Task: estimate the HSE06, with r²SCAN's spin-orbit correction result for BaAlBO4 (R3) (wavelength: 430, thickness: 400, diameter: 20, bias: 0.8, gap: HSE06, bands: semilocal).
Answer: calculated band gap energy Eg of the photodiode material 6.04 eV

Task: estimate the HSE06, without spin-orbit coupling result for NaAlP2S6 (No. 163) (wavelength: 213, thickness: 1000, diameter: 30, bias: 2, gap: HSE06, bands: semilocal).
Answer: calculated band gap energy Eg of the photodiode material 3.61 eV

Q: What does HSE06, with r²SCAN's spin-orbit correction give for MgZn2Se3 (Cc)?
A: The calculated band gap energy Eg of the photodiode material is 2.62 eV.

Task: estimate the HSE06, with r²SCAN's spin-orbit correction result for ilmenite cadmium metastannate (No. 148).
Answer: calculated band gap energy Eg of the photodiode material 2.79 eV

Task: estimate the HSE06, without spin-orbit coupling result for perovskite samarium scandate (remark: 4f levels left out).
Answer: calculated band gap energy Eg of the photodiode material 6.23 eV

Task: estimate the HSE06, with r²SCAN's spin-orbit correction result for 1T-ZrS2 (P-3m1).
Answer: calculated band gap energy Eg of the photodiode material 1.67 eV

Q: What does HSE06, with r²SCAN's spin-orbit correction give for Mg3TeO6 (magnesium orthotellurate) (No. 148) (wavelength: 213, thickness: 1200, diameter: 40, bias: 3, gap: HSE06, bands: semilocal, electron mobility: 36) (remark: with an input set by hand)?
A: The calculated band gap energy Eg of the photodiode material is 5.11 eV.

Q: What does HSE06, with r²SCAN's spin-orbit correction give for TlPaO3 (No. 221)?
A: The calculated band gap energy Eg of the photodiode material is 3.91 eV.

Task: estimate the HSE06, with r²SCAN's spin-orbit correction result for PbB4O7 (lead tetraborate) (No. 31).
Answer: calculated band gap energy Eg of the photodiode material 5.04 eV

Task: estimate the HSE06, with r²SCAN's spin-orbit correction result for bismuthinite (bismuth sulfide).
Answer: calculated band gap energy Eg of the photodiode material 1.49 eV

Q: What does HSE06, without spin-orbit coupling give for Mg3V2O8 (magnesium orthovanadate) (No. 64)?
A: The calculated band gap energy Eg of the photodiode material is 5.10 eV.

Task: estimate the HSE06, with r²SCAN's spin-orbit correction result for BaAg4Te3 (No. 63) (wavelength: 850, thickness: 1500, diameter: 30, bias: 3, gap: HSE06, bands: hse06).
Answer: calculated band gap energy Eg of the photodiode material 0.71 eV

Q: What does HSE06, with r²SCAN's spin-orbit correction give for Rb2S2 (rubidium disulfide) (No. 189)?
A: The calculated band gap energy Eg of the photodiode material is 2.65 eV.

Task: estimate the HSE06, with r²SCAN's spin-orbit correction result for Ba2Cu2ZrS5 (No. 12).
Answer: calculated band gap energy Eg of the photodiode material 0.96 eV

Task: estimate the HSE06, with r²SCAN's spin-orbit correction result for BaY2Si2O7F2 (P-1).
Answer: calculated band gap energy Eg of the photodiode material 6.93 eV

Task: estimate the HSE06, with r²SCAN's spin-orbit correction result for Tl2CeAg2S4 (C2/m).
Answer: calculated band gap energy Eg of the photodiode material 1.49 eV

Task: estimate the HSE06, without spin-orbit coupling result for Sm2Si2O7 (samarium disilicate) (No. 14) (wavelength: 193, thickness: 2000, diameter: 50, bias: 3, gap: HSE06, bands: semilocal, electron mobility: 19) (remark: with an input set by hand; 4f levels left out).
Answer: calculated band gap energy Eg of the photodiode material 6.50 eV

Task: estimate the HSE06, with r²SCAN's spin-orbit correction result for ilmenite-type calcium stannate.
Answer: calculated band gap energy Eg of the photodiode material 4.80 eV

Q: What does HSE06, with r²SCAN's spin-orbit correction give for InAlSeS2 (No. 36)?
A: The calculated band gap energy Eg of the photodiode material is 2.58 eV.

Task: estimate the HSE06, with r²SCAN's spin-orbit correction result for YBi3O6 (R-3).
Answer: calculated band gap energy Eg of the photodiode material 3.25 eV

Q: What does HSE06, with r²SCAN's spin-orbit correction and a shift set by hand give for defect chalcopyrite HgIn2Te4 (No. 82) (wavelength: 670, thickness: 2500, diameter: 30, bias: 5, gap: HSE06, bands: semilocal, hole mobility: 15, shift: 0.8) (remark: with an input set by hand)?
A: The calculated band gap energy Eg of the photodiode material is 1.84 eV.

Task: estimate the HSE06, with r²SCAN's spin-orbit correction result for Hg2TeO5 (Pna21).
Answer: calculated band gap energy Eg of the photodiode material 1.83 eV

Task: estimate the HSE06, with r²SCAN's spin-orbit correction result for osarsite (OsAsS) (No. 14).
Answer: calculated band gap energy Eg of the photodiode material 1.81 eV

Q: What does HSE06, with r²SCAN's spin-orbit correction give for SrYAgS3 (No. 63) (wavelength: 980, thickness: 1000, diameter: 20, bias: 1, gap: HSE06, bands: hse06)?
A: The calculated band gap energy Eg of the photodiode material is 2.65 eV.